First-principles data

## ordered Mg0.5Zn0.5SnO3 in R3, #146
BEEF-vdW results
E_f: -1.85 eV per atom

## ordered Cd0.5Hg0.5Se0.25Te0.75 in P3m1, #156
PET-OMat-S (machine-learned potential) results
lowest zone-center optical phonon frequency (negative if imaginary): 19.20 1/cm